compound, case, method, remark, upper bound on log10(k∞/cm³ molecule⁻¹ s⁻¹) at 100 °C, upper bound on log10(k∞/cm³ molecule⁻¹ s⁻¹) at 200 °C, upper bound on log10(k∞/cm³ molecule⁻¹ s⁻¹) at 300 °C, upper bound on log10(k∞/cm³ molecule⁻¹ s⁻¹) at 400 °C
insertion BCl3(g) + SiH2(g) → BCl2SiH2Cl(g), -, collision theory for hard spheres 5 Å across, "not checked against measurements; no saddle was found, and the real rate may be far lower; may be far slower at low pressure", -9.3, -9.3, -9.3, -9.2
vapor-phase conversion of TaCl5 and AlI3 into TaCl4I and AlClI2 by exchange of ligands, -, collision-limit rate theory on r2SCAN-D4//ωB97X-D3(BJ), "not checked against measurements; no saddle was found, and the real rate may be far lower", -9.9, -9.9, -9.8, -9.7
the gas-phase reaction Si(OCH3)3(CH2CH2CH3) + Si(O)(OSiH3)3 → Si(OCH3)3(CHCH2CH3) + Si(OH)(OSiH3)3, "second reactant: a molecular model of a non-bridging oxygen, which is an Si-O radical; surface modeled: silica", collision theory for hard spheres 5 Å across, "not checked against measurements; no saddle was found, and the real rate may be far lower; a second search found a slower path, over a saddle", -9.6, -9.6, -9.5, -9.5
gas-phase ligand-exchange pathway from Ni(tmeda)Cl2 + BH3 to NiH(tmeda)Cl + BH2Cl, tmeda: tetramethylethylenediamine, collision-limit rate theory on ωB97M-V//ωB97X-D3(BJ), "not checked against measurements; no saddle was found, and the real rate may be far lower; a ground state's spin is unsure", -18.0, -15.8, -14.5, -13.5
gas-phase ligand exchange Ti(CH3CH(CH3)O)4 + AlH3 → TiH(CH3CH(CH3)O)3 + AlH2(CH3CH(CH3)O), -, collision-limit rate theory on PBE0-D3(BJ)//ωB97X-D3(BJ), "not checked against measurements; no saddle was found, and the real rate may be far lower; the pair may be trapped as a complex", -9.6, -9.4, -9.3, -9.3
the gas-phase protolysis Al(CH3)2Cl + H2O2 → Al(CH3)2(OOH) + HCl, -, collision-limit rate theory on ωB97M-V//ωB97X-D3(BJ), "this method missed its lab check on rates; no saddle was found, and the real rate may be far lower", -13.0, -12.4, -12.0, -11.7
vapor-phase conversion of HfF4 and TiCl4 into HfClF3 and TiCl3F by exchange of ligands, -, collision-limit rate theory on PW6B95-D3(BJ)//ωB97X-D3(BJ), "not checked against measurements; no saddle was found, and the real rate may be far lower", -9.7, -9.6, -9.6, -9.6
the gas-phase ligand exchange TiCpCl3 + BH3 → TiHCpCl2 + BH2Cl, -, collision-limit rate theory on CCSD(T)//ωB97X-D3(BJ), "not checked against measurements; no saddle was found, and the real rate may be far lower", -16.7, -15.1, -14.0, -13.2